{"compound": "a-InGaZnO₄ at a low density of 5.24 g/cm³", "system": "O atom (bonded to 2 Ga and 1 Zn; 3.71 Å from the defect) at an O vacancy holding one H (charge +1; as H on metal; the missing O was bonded to 1 In, 2 Ga and 1 Zn; nearest metals Ga at 2.0 Å, Ga at 2.0 Å, Zn at 2.1 Å, In at 2.4 Å and Zn at 3.7 Å)", "method": "DFT-r2SCAN", "remark": "such values missed their lab check; a learned potential made the glass; the structure isn't a minimum in HSE06", "¹⁷O quadrupole coupling C_Q (eQV_zz/h) [MHz]": 4.02, "η (EFG)": 0.59}